DFT results

r2SCAN gives B$_6$F$_{40}$Mg$_3$Si$_4$ (space group P$\bar{3}$, trigonal) a formation energy of -3.32 eV/atom.
r2SCAN gives Ge$_4$La$_5$Y (space group P2$_1$/m, monoclinic) a formation energy of -0.86 eV/atom.